DFT results

Crystal	Symmetry	Case	Method	Remark	Formation energy [eV]
HfSn4S3Se7	P3m1, trigonal	neutral selenium vacancy defect (Vac_Se) (site 7 of 7), 45 atoms per supercell, pure elements as reference	HSE06+D3(BJ)	doubtful: it includes the strain energy of another functional's geometry	1.7
BeP2	P21/c	neutral Be-on-P antisite (site 2 of 4), 24-atom cell, Be-rich	MACE-MPA-0 (machine-learned potential)	-	1.4
strontium gold bismuth selenide SrAuBiSe3	P21/m, monoclinic	neutral selenium vacancy defect (Vac_Se) (next to 2 Bi, 2 Se and 3 Sr), 24 atoms per supercell, pure elements as reference	MACE-MPA-0 (machine-learned potential)	-	1.6
Ga8P7As	Fmm2	neutral P interstitial, 32-atom cell, from the pure elements	rSCAN	doubtful: it includes the strain energy of another functional's geometry	4.1
calcium indium lead bromide CaIn2PbBr6	R3, rhombohedral	neutral indium vacancy defect (Vac_In) (site 2 of 2), 30 atoms per supercell, pure elements as reference	PET-OMat-S (machine-learned potential)	-	1.0
Mn-Pt-Ni compound Mn2PtNi5	Pbam, orthorhombic	neutral platinum on the manganese site (Pt_Mn), 32 atoms per supercell, pure elements as reference	PET-OMat-S (machine-learned potential)	-	0.6
Ca-Pd-Cu-Al compound Ca2PdCuAl4	Amm2, orthorhombic	neutral palladium vacancy defect (Vac_Pd), 32 atoms per supercell, pure elements as reference	r2SCAN meta-GGA	-	2.8
yttrium scandium sulfide Y4ScS5	I4/mmm, tetragonal	neutral sulfur vacancy defect (Vac_S) (next to 6 Y), 50 atoms per supercell, pure elements as reference	MACE-MPA-0 (machine-learned potential)	-	3.8
Ca2RhNi3Sb4	P-4m2	neutral Sb-on-Ca antisite, 30-atom cell, from the pure elements	MS-PBEl	doubtful: it includes the strain energy of another functional's geometry	2.2
yttrium platinum copper germanide Y2Pt3CuGe4	P-4m2, tetragonal	neutral copper on the yttrium site (Cu_Y), 30 atoms per supercell, pure elements as reference	HSE06 hybrid DFT	doubtful: it includes the strain energy of another functional's geometry	4.4
Mg2Cd2Se3Te	Cm	neutral Cd-on-Mg antisite (site 1 of 2), 32-atom cell, from the pure elements	r2SCAN+SOC	doubtful: it includes the strain energy of another functional's geometry	1.3
W2Mo3S5Se5	Cm, monoclinic	neutral selenium vacancy defect (Vac_Se) (site 5 of 5), 30 atoms per supercell, pure elements as reference	rVV10	-	2.5
ordered Hf0.5Ti0.5S2	P21/m, monoclinic	neutral sulfur vacancy defect (Vac_S) (next to 2 Hf and 1 Ti), 36 atoms per supercell, pure elements as reference	PET-OMat-S+D3(BJ) (machine-learned potential)	-	2.6
Bi2Sb2Se3Te3	C2/m	neutral Sb vacancy, 30-atom cell, from the pure elements	SevenNet-l3i5 (machine-learned potential)	doubtful: it includes the strain energy of another functional's geometry	1.3
calcium tin phosphide Ca4SnP	P4/mmm, tetragonal	neutral tin vacancy defect (Vac_Sn), 24 atoms per supercell, pure elements as reference	rev-vdW-DF2	doubtful: it includes the strain energy of another functional's geometry	3.0
In7N6As	P1, triclinic	neutral nitrogen vacancy defect (Vac_N) (site 3 of 6), 28 atoms per supercell, pure elements as reference	r2SCAN+D4	-	1.7
ordered Ag3In0.5Al0.5	P4/mmm, tetragonal	neutral aluminum vacancy defect (Vac_Al), 32 atoms per supercell, pure elements as reference	HSE06 hybrid DFT	doubtful: it includes the strain energy of another functional's geometry	0.8
La2CoSi	R3m	neutral Si vacancy, 28-atom cell, from the pure elements	r2SCAN+SOC	doubtful: it includes the strain energy of another functional's geometry	2.9
InGa6P2As5	Cm, monoclinic	neutral gallium vacancy defect (Vac_Ga) (site 1 of 6), 28 atoms per supercell, pure elements as reference	HSE06 hybrid DFT	doubtful: it includes the strain energy of another functional's geometry	4.4
rubidium arsenide Rb2As3	Fmmm, orthorhombic	neutral copper interstitial defect (Cu_i), 30-atom supercell, Rb-rich conditions	AM05	doubtful: it includes the strain energy of another functional's geometry	1.5
Ag4Al3	Immm	neutral Ag vacancy (next to 7 Ag and 5 Al), 35-atom cell, Ag-rich	GGA-PBEsol	-	0.8
La-Pt-Au compound La4Pt3Au	Pmm2, orthorhombic	neutral lanthanum vacancy defect (Vac_La) (next to 4 Au and 3 Pt), 32 atoms per supercell, pure elements as reference	r2SCAN meta-GGA	-	2.7
magnesium lead sulfide MgPb3S4	R-3m, rhombohedral	neutral sulfur vacancy defect (Vac_S) (next to 6 Pb), 32 atoms per supercell, pure elements as reference	MACE-MPA-0 (machine-learned potential)	-	1.9
Mg-Au-Zn compound Mg2AuZn3	Fmmm, orthorhombic	neutral magnesium vacancy defect (Vac_Mg) (next to 4 Au, 2 Mg and 8 Zn), 36 atoms per supercell, pure elements as reference	GGA-PBEsol	doubtful	1.5